Compound & System & Theory & Remark & Isotropic component of the ⁹¹Zr hyperfine tensor [MHz] \\
\hline
monoclinic zirconia & complex of a N atom occupying an O lattice site and a Ta atom occupying a Zr lattice site (N$_\text{O}$–Ta$_\text{Zr}$), charge +1, spin 1/2, on the O site with 3 Zr at a mean 2.09 Å, about C1 symmetry, nucleus: Zr with 6 O at 2.06 to 2.25 Å and 1 N at 2.18 Å, 2.18 Å from the atom with the most spin & r2SCAN on HSE06 geometries & hardly checked against measurements for such a metal; this charge is never the stable one; the isotropic part is numerically unsure by about 3 MHz; the isotropic part lacks core polarization; in a test radical the isotropic part was over 25% off the all-electron value & 12.9 \\